According to r2SCAN, B15Co73Ga12 amorphous alloy (remark: a learned potential made the glass) has a density of 8.411 g cm⁻³, a mean coordination of 12.05, a mean bond length of 2.444 Å and a per-atom formation energy of 0.029 eV per atom. According to r2SCAN with HSE06's shift, a-Hf0.56La0.3Si0.14O1.85 (remark: a learned potential made the glass) has a calculated Tauc optical gap of 5.709 eV and an index of refraction at 633 nm of 1.997. At the r2SCAN with HSE06's shift level, a-Ge49S12Se39 (remark: a learned potential made the glass) shows an index of refraction at 1550 nm of 3.475. According to r2SCAN+rVV10, a-Zn0.58Sn0.26In0.16O1.34 (remark: a learned potential made the glass) has a phonon heat capacity Cv(100 K) in the harmonic approximation of 0.195 J g⁻¹ K⁻¹, a phonon heat capacity Cv(150 K) in the harmonic approximation of 0.280 J g⁻¹ K⁻¹, a phonon heat capacity Cv(200 K) in the harmonic approximation of 0.345 J g⁻¹ K⁻¹, a phonon heat capacity Cv(250 K) in the harmonic approximation of 0.391 J g⁻¹ K⁻¹, a phonon heat capacity Cv(300 K) in the harmonic approximation of 0.425 J g⁻¹ K⁻¹ and a phonon heat capacity Cv(400 K) in the harmonic approximation of 0.466 J g⁻¹ K⁻¹. At the r2SCAN level, a-Ge29Sb19Se39Si13 (remark: a learned potential made the glass) shows an εs of 15.433. According to r2SCAN+rVV10, a-Ge50S35Sn15 (remark: a learned potential made the glass; this method failed its lab check; its conductivities tend to be low) has a harmonic (Allen-Feldman) thermal conductivity at 100 K of 0.224 W/mK, a harmonic (Allen-Feldman) thermal conductivity at 150 K of 0.249 W/mK, a harmonic (Allen-Feldman) thermal conductivity at 200 K of 0.261 W/mK, a harmonic (Allen-Feldman) thermal conductivity at 250 K of 0.266 W/mK, a harmonic (Allen-Feldman) thermal conductivity at 400 K of 0.273 W/mK and a harmonic (Allen-Feldman) thermal conductivity at 500 K of 0.275 W/mK. At the r2SCAN level, Co34Fe51Ta15 amorphous alloy (remark: a learned potential made the glass; some cells are partly ordered) shows a phonon heat capacity Cv(100 K) in the harmonic approximation of 0.189 J g⁻¹ K⁻¹, a phonon heat capacity Cv(150 K) in the harmonic approximation of 0.249 J g⁻¹ K⁻¹, a phonon heat capacity Cv(200 K) in the harmonic approximation of 0.279 J g⁻¹ K⁻¹, a phonon heat capacity Cv(250 K) in the harmonic approximation of 0.295 J g⁻¹ K⁻¹, a phonon heat capacity Cv(300 K) in the harmonic approximation of 0.304 J g⁻¹ K⁻¹ and a phonon heat capacity Cv(400 K) in the harmonic approximation of 0.314 J g⁻¹ K⁻¹. At the HSE06 level, the Tl_Al defect in a-O0.6Al0.4 (mean value for the sites sampled) (remark: this method missed its lab check; a learned potential made the glass) shows a vertical transition level (0 → -1) relative to the valence band maximum of 5.23 eV, a vertical defect level below Ec, charge state 0 to -1 of 0.23 eV, a vertical transition level (-1 → 0) relative to the valence band maximum of 1.47 eV, a vertical defect level below Ec, charge state -1 to 0 of 4.00 eV, a vertical transition level (-1 → -2) relative to the valence band maximum of 4.51 eV and a vertical defect level below Ec, charge state -1 to -2 of 0.96 eV.